First-principles data

Compound, Space group, System, Theory, Remark, Result
InAlO₃, R32, "Al_In×, 40-atom cell, from the pure elements", RPBE, doubtful: it includes the strain energy of another functional's geometry, E_form -3.7 eV
CdCl2-type nickel chloride, -, "Se_Cl, under -4.5% of biaxial strain in the (0001) plane, 12.5% Se", PBEsol+SOC, -, net μ_spin per cell 6.985 Bohr magnetons; maximum site-projected spin moment 1.413 Bohr magnetons
ordered In₀.₅Ga₀.₅As₀.₅Sb₀.₅ (112̄0) surface, P3m1, 4.3 Å film, DFT-PBEsol, -, ionization energy 5.2 eV
titanium nitride, -, -, LAK, "doubtful: the k-mesh, or the interpolation on it, may be too coarse", DOS near EF (about ±0.4 eV) 0.384 states/eV per atom
RuPd2NiGe2, P-4m2, "(001) surface, 6.4 Å film", DFT-PBEsol, -, surface formation energy 1.4 J/m²
marcasite sodium superoxide (010) surface, -, 11.1 Å film, DFT-PBEsol, -, surface formation energy 0.4 J/m²
HfSn₃Se₈, -, nanosheet, DFT-PBEsol, doubtful: the cell and its end members may not have kept one structure, alloy formation energy referenced to the corresponding SnSe₂ and HfSe₂ sheets 47.13 meV atom⁻¹
orthorhombic zinc silicon nitride, -, -, HSE06@PBE, -, calculated band gap 4.7 eV
MnCo₂O₆, C2/m, "nanosheet, 2 layers", PBE+D3(BJ), -, work function φ 7.7 eV
NbW₃S₈, Cm, -, rev-vdW-DF2, -, DOS near EF (about ±0.4 eV) 0.319 states/eV per atom
Td-tungsten ditelluride, -, "Cl_Te (site 3 of 4), 1 in 16", PBE+D3(BJ), -, substitution energy E_sub -0.2 eV
LaIrGe₃ (100) surface, I4mm, 6.6 Å film, DFT (r2SCAN), -, ⟨dNN⟩ 2.579 angstrom; separation of the film's two opposite outermost atomic planes 4.728 angstrom; separation of the closest pair of atoms 2.374 angstrom